Computed values

monoclinic Al₆P₅Sb (space group C2) by WC → calculated E_g^dir 1.095 eV